DFT results

compound  space group  case  theory  remark  result
Al2 Se2 Te1  I4$_1$md  substitutional bismuth on the selenium site, 1 in 16  PBEsol  -  net spin moment of the cell 1 μB; largest spin moment on one atom 0.159 μB
Al3 Ga2 P2 Sb3  R3m  neutral phosphorus vacancy (site 2 of 2), 40-atom cell  GAM  doubtful: the moment doesn't fit the electron count, so bands are partly filled on this k-mesh  net spin moment of the cell 0.599 μB; largest spin moment on one atom 0.065 μB
Pb2ScTaO6  Pmm2  Cl substituting for O (site 3 of 5), 8.33% Cl  PBEsol  doubtful  net spin moment of the cell 0.099 μB; largest spin moment on one atom 0.016 μB
F6 H1 Sn1 Tl1  P1  neutral thallium vacancy, 36-atom cell  r²SCAN  -  net spin moment of the cell 1 μB; largest spin moment on one atom 0.461 μB
Mn1 Se4 Si1 Tl2  I-42m  neutral thallium on the silicon site, 32-atom cell  TASK  not the ground state  net spin moment of the cell 19 μB; largest spin moment on one atom 4.464 μB
Br6 Cs2 Fe1 Na1  I4/mmm  substitutional radium on the cesium site, 1 in 6  AM05+U  not the ground state  net spin moment of the cell 14 μB; largest spin moment on one atom 4.110 μB
In5Al3N8  Pm  neutral In vacancy (site 2 of 4), 32-atom cell  LDA  -  net spin moment of the cell 3 μB; largest spin moment on one atom 0.748 μB
tavorite-type LiCoSO$_4$F  -  neutral fluorine vacancy, 32-atom cell  r²SCAN+rVV10  -  net spin moment of the cell 11 μB; largest spin moment on one atom 2.603 μB
ferroelectric lithium niobate  R3c  substitutional hafnium on the lithium site, 1 in 8  r²SCAN  -  net spin moment of the cell 3 μB; largest spin moment on one atom 0.261 μB
HfH2Se2  P-1  neutral Se vacancy, 35-atom cell  LDA  doubtful  net spin moment of the cell 0.002 μB; largest spin moment on one atom 0.000 μB
KTO  Pm-3m  substitutional tin on the tantalum site, 1 in 8  r²SCAN+D3(BJ)  doubtful  net spin moment of the cell 0.332 μB; largest spin moment on one atom 0.032 μB
potassium borohydride  P4$_2$/nmc  substitutional tin on the boron site, 1 in 8  LDA  doubtful: the moment doesn't fit the electron count, so bands are partly filled on this k-mesh  net spin moment of the cell 0.880 μB; largest spin moment on one atom 0.251 μB
Br4 Cu2 Zn1  P-42m  substitutional lead on the copper site, 1 in 8  PBEsol  -  net spin moment of the cell 0.924 μB; largest spin moment on one atom 0.171 μB
Y2Co3ZnGe4  C222  Lu substituting for Y, 1 in 6  BEEF-vdW  doubtful  net spin moment of the cell 2.359 μB
Lu2 Mn1 Se4  I4$_1$/amd  substitutional titanium on the lutetium site, 1 in 8  r²SCAN  -  net spin moment of the cell 21 μB; largest spin moment on one atom 4.475 μB
Hf2 S8 Ti1 Zr1  P3m1  neutral sulfur vacancy (site 1 of 8), 36-atom cell  r²SCAN+rVV10  doubtful: the moment doesn't fit the electron count, so bands are partly filled on this k-mesh  net spin moment of the cell 1.544 μB; largest spin moment on one atom 0.279 μB
Cd1 Hg1 Mg2 Se4  I-42m  substitutional gold on the mercury site, 1 in 4  AM05  doubtful  net spin moment of the cell 0.334 μB; largest spin moment on one atom 0.082 μB
Mn2 Se3 V1  Pm  neutral manganese self-interstitial, 24-atom cell  BEEF-vdW  doubtful: the moment doesn't fit the electron count, so bands are partly filled on this k-mesh  net spin moment of the cell 2.661 μB; largest spin moment on one atom 3.750 μB
F5 Mn1 Sc1  C2/c  neutral interstitial copper atom, 28-atom cell  r²SCAN+rVV10  -  net spin moment of the cell 19 μB; largest spin moment on one atom 4.384 μB
Ge1 O4 Si1  Pmmm  neutral silicon vacancy (site 2 of 2), 48-atom cell  PBEsol  doubtful: the moment doesn't fit the electron count, so bands are partly filled on this k-mesh  net spin moment of the cell 3.285 μB; largest spin moment on one atom 0.374 μB
B-tantala  -  substitutional manganese on the tantalum site, 1 in 8  PBEsol  -  net spin moment of the cell 2 μB; largest spin moment on one atom 1.537 μB
InAl3P2As2  P3m1  neutral As vacancy (next to 4 Al), 32-atom cell  LDA  doubtful: the moment doesn't fit the electron count, so bands are partly filled on this k-mesh  net spin moment of the cell 0.556 μB; largest spin moment on one atom 0.030 μB
tetragonal copper cadmium germanium selenide  -  substitutional ruthenium on the copper site, 6.25% Ru  r²SCAN  -  net spin moment of the cell 3 μB; largest spin moment on one atom 1.901 μB
tetragonal barium tungstate  -  substitutional germanium on the tungsten site, 25% Ge  r²SCAN  -  net spin moment of the cell 2 μB; largest spin moment on one atom 0.589 μB
tiemannite (mercury selenide)  -  substitutional tin on the selenium site, 6.25% Sn  PBEsol  doubtful: the moment doesn't fit the electron count, so bands are partly filled on this k-mesh  net spin moment of the cell 0.962 μB; largest spin moment on one atom 0.120 μB
In2 O5 Zn2  R3m  substitutional phosphorus on the oxygen site (site 5 of 5), 1 in 20  HSE06  -  net spin moment of the cell 1 μB; largest spin moment on one atom 0.310 μB
Al1 Mg2 S8 Ti3  R-3m  neutral titanium vacancy, 28-atom cell  HISS  -  net spin moment of the cell 2 μB; largest spin moment on one atom 0.873 μB
S1 Se1 Zr1  P3m1  substitutional chlorine on the selenium site (site 5 of 5), 1 in 15  r²SCAN+D3(BJ)  doubtful: the moment doesn't fit the electron count, so bands are partly filled on this k-mesh  net spin moment of the cell 0.556 μB; largest spin moment on one atom 0.104 μB
As1 Ir1 Te1  Pmn2$_1$  neutral iridium on the tellurium site, 24-atom cell  MGGAC  -  net spin moment of the cell 1 μB; largest spin moment on one atom 0.561 μB
Ge5 Mo1 N8  Pmma  close pair  HISS  doubtful  net spin moment of the cell 2 μB; largest spin moment on one atom 0.697 μB
Ni4 Si4 V3  Immm  substitutional germanium on the silicon site (8-fold site), 1 in 12  r²SCAN  doubtful  net spin moment of the cell 10.33 μB
As1 Ca1 Mn2 N1  Cmcm  neutral nitrogen vacancy, 30-atom cell  PBEsol  doubtful: the moment doesn't fit the electron count, so bands are partly filled on this k-mesh  net spin moment of the cell 0.547 μB; largest spin moment on one atom 3.059 μB